DFT results

H interstitial at the asymmetric 70° (10 $\bar{6}$ $\bar{4}$ 1)/(8 $\bar{6}$ $\bar{2}$ $\bar{9}$) grain boundary in hcp Ru (site ranked 1 of 112 from the most stable by a learned potential, 0.99 solute atoms per nm²) was studied in PBEsol (remark: not checked against measurements), where its segregation energy from its most stable site in bulk Ru (negative if bound) equals -0.40 eV.